First-principles data

According to r2SCAN meta-GGA, V_O defect in amorphous In-Zn oxide, In/Zn = 1/1 (per-site values, averaged) (remark: a learned potential made the glass; not checked against measurements) has an Em,min for one vacancy hop, q = +2 of 0.56 eV.
According to DD-r2SCAN, Ti_{Si}–V_{C} in 4H-carborundum (space group P6_3mc) (at the h site of C and the k site of Si, spin moment 0 μB in charge state +2 and 1 μB in charge state +1) (remark: such values missed their lab check) has a relaxation energy in charge state +2, from the equilibrium geometry of charge state +1 of 0.45 eV, a SHR in charge state +2, from the geometry of charge state +1 of 9.6, an effective harmonic phonon energy of the q = +2 potential energy curve in the +2/+1 configuration coordinate diagram of 41 meV, a relaxation energy in charge state +1, from the equilibrium geometry of charge state +2 of 0.44 eV, a SHR in charge state +1, from the geometry of charge state +2 of 9.4 and an effective harmonic phonon energy of the q = +1 potential energy curve in the +2/+1 configuration coordinate diagram of 41 meV.
According to HSE06 at r2SCAN's lattice, interstitial H in MgO (space group Fm-3m) (charge +1, C3v symmetry) has a H-O bond distance at the defect site of 0.968 Å and a H...O separation between the hydrogen of the defect and the closest acceptor it points towards of 2.192 Å.
At the rev-vdW-DF2//PBE0-D3(BJ) level, the gas-phase reaction CH3C(CH2)NC(CH3)NC(CH3)CH3 → CH3C(CH2)NCNC(CH3)CH3 + CH3 (remark: not checked against measurements) shows a ΔH_298K of reaction of 316.4 kJ/mol.
At the transition-state theory on rev-vdW-DF2//r2SCAN+rVV10 level, the reaction N-H* + N-SiH(NMe2)2* → (N)2SiH(NMe2)* + HNMe2 (later ligand exchange; following N-H* + SiH(NMe2)3 → N-SiH(NMe2)2* + HNMe2; the grafted Si is bonded to one NH of the surface) on β-Si3N4(0001) with 6.0 NH2 and 6.0 NH per nm² (1.50 nm² cell) (remark: r2SCAN+rVV10 missed its lab check on barriers; a lower path may exist; may be largely strain) shows a log10 of the rate constant in s⁻¹ at 100 °C of -19.8, a log10 of the rate constant in s⁻¹ at 200 °C of -13.1, a log10 of the rate constant in s⁻¹ at 300 °C of -8.7 and a log10 of the rate constant in s⁻¹ at 400 °C of -5.6.
According to HSE06 on r2SCAN geometries, the twin lamella with a thickness of 3d (d = interplanar spacing) on (111) in CdS (cadmium(II) sulfide) (space group F-43m) (two interfaces together, periodic repeat of 51 Å) (remark: not checked against measurements; a shift away from the gap comes only from the repetition) has a theoretical BGN of -0.005 eV, a valence-band offset relative to the perfect crystal (positive when the edge is higher) of 0.005 eV and an E_CBM − E_CBM(perfect crystal) of 0.010 eV.
According to DFT (PBEsol), wurtzite Al0.75Sc0.25N with Mg on 4.17% of the cation sites and O on 4.17% of the anion sites (stress-free, one quasi-random Al34Sc12Mg2N46O2 cell, uniform polarization reversal through the layered hexagonal structure) (remark: not checked against measurements) has a ferroelectric switching energy barrier of 81.8 meV per formula unit and a total energy change on polarization reversal with the dopant configuration frozen of 8.7 meV per formula unit.
According to binary-encounter-Bethe (BEB) theory on Hartree-Fock orbitals with an ωB97M-V threshold, gaseous MoO3 (name: molybdenum trioxide) (remark: not checked against measurements; Hartree-Fock's electronic state may differ from DFT's) has a maximum total electron-impact ionization cross section of 7.77 Å² and an electron energy at the peak of the ionisation cross section of 98 eV.